Simulation summary

1. TiN(111) covered by 2/3 ML O + 1/3 ML OH, both on the N sites that continue the bulk lattice, surface Ti atom (bonded to 2 O and 3 N, and to O of the adsorbate; 1.1 Å below the adsorbate-free surface's top heavy atom; one of 3 alike) beside reacted OH (split into O (on Ti) and H2O (with OH from the slab, with no bond to the surface)), 1.08 nm⁻² coverage: PBEsol ΔSCF on r2SCAN+rVV10 geometries (remark: its lab check passed, but had no case like this; an idealized termination; other products may be lower) core-level Ti 2p3/2 binding-energy shift (relative to the substrate's own line) 0.55 eV